crystal & system & functional & remark & activation energy for reaction out of the adsorbed state from the Arrhenius equation at 250 °C [eV] & log10 of the first-order rate constant for reaction of the adsorbed species, in s⁻¹, at 250 °C & log kb (base 10, backward reaction, s⁻¹) at 250 °C & log10 of the reaction probability per surface collision at 250 °C \\
\hline
amorphous HfO2 surface bearing 6.7 OH groups per nm² & reaction O-H* + Hf(MeCp)2Me2 → O-Hf(MeCp)2Me* + CH4 (Hf(MeCp)2Me2 = dimethylbis(methylcyclopentadienyl)hafnium) at a full inhibitor layer of acetylacetone (enol) (bound by Hacac + OH* → C5H7O2* + H2O; 3.3 per nm²), less one molecule per cell,, 1.19 nm² periodic slab, gas held at 10 Pa & transition-state theory on ωB97M-V//r2SCAN+rVV10 & not checked against measurements; a surface atom is drawn up, over an unknown barrier; an unconfirmed saddle; one patch of a glass that a learned potential made; with estimated vibrations & 1.99 & -7.9 & -11.6 & -19.5 \\